[HSE06@PBE] trigonal Ga5AlAs6 [P3m1]: calculated minimum vertical band gap = 1.387 eV